Simulation summary

Ta2RhCu (P4mm, no. 99) | r2SCAN meta-GGA | Drude plasma frequency: 3.76 eV | r.m.s. Fermi speed: 3.79 ×10⁵ m/s | ρλ: 14.0 ×10⁻¹⁶ Ω m² | plasma frequency along the direction where it is lowest: 2.49 eV | plasma frequency along the direction where it is highest: 4.25 eV | ρλ product along the best axis: 10.9 ×10⁻¹⁶ Ω m²
Y4SiSbSe2 (P2/m, no. 10) | r²SCAN+rVV10 | Drude plasma frequency: 3.70 eV | r.m.s. Fermi speed: 7.60 ×10⁵ m/s | ρλ: 27.4 ×10⁻¹⁶ Ω m² | plasma frequency along the direction where it is lowest: 3.62 eV | plasma frequency along the direction where it is highest: 3.81 eV | ρλ product along the best axis: 26.1 ×10⁻¹⁶ Ω m²